Simulation summary

| Crystal | Space group | Method | Volume [Å³/atom] |
|---|---|---|---|
| Sc3MnC4 | Immm | r²SCAN | 11.4 |